{"compound": "TiZrCN", "space_group": "P4mm", "method": "WC", "DOS within ~0.4 eV of EF [states/eV per atom]": 0.264}
{"compound": "RuAgO4", "space_group": "C2/c", "system": "neutral missing O atom (v_O) (site 2 of 2), 24-atom host supercell", "method": "DFT-PBEsol", "average displacement of first-nearest-neighbor atoms away from the defect site [Å]": 0.378, "maximum atomic displacement in the host lattice [Å]": 1.108}